Calculated properties

Crystal, Space group, System, Method, Remark, Result
(010) TiZrThO6 surface, Cm, 5.8 Å thick layer, hybrid DFT (HSE06), -, theoretical Eg^dir 5.069 eV
SrAg2SeTe, P3m1, "(11-20) surface, 9.0 Å film", hybrid DFT (HSE06), -, electron affinity 3.07 eV
SiTe, -, "Ga substituting for Si in a sheet, 1 in 18", DFT-PBEsol, doubtful, ΔE_sub -0.28 eV
(010) InPt5 surface, Cmmm, 6.0 Å thick layer, r²SCAN-L, doubtful, DOS near EF (about ±0.2 eV) 0.888 states/eV per atom
InZnAg5, P4/mmm, "Sn_In, on 1 of 4 sublattice sites", WC, -, DOS near EF (about ±0.4 eV) 0.339 states/eV per atom
SnTiHf2S6Se2, Cm, -, r²SCAN-L, doubtful: it includes the strain energy of another functional's geometry, formation enthalpy -1.27 eV/atom
ZnCd2MgSe4, P-42m, "Zn_Cd⁰, 32-site supercell", hybrid DFT (HSE06), -, average outward relaxation of the first-neighbor shell around the defect -0.148 Å; largest atomic shift in the host crystal 0.148 Å
(100) AlAg4Au surface, Cmmm, 7.8 Å thick layer, hybrid DFT (HSE06), -, work function φ 4.32 eV